Calculated properties

[a collision-limit estimate on ωB97M-V//PBE0-D3(BJ)] the gas-phase reaction ZrPhCl3 → ZrCl3 + Ph (remark: not checked against measurements): log10 of an upper bound on the high-pressure rate constant in s⁻¹ (200 °C) = -18.0, log10 of an upper bound on the high-pressure rate constant in s⁻¹ (300 °C) = -11.6, log10 of an upper bound on the high-pressure rate constant in s⁻¹ (400 °C) = -7.1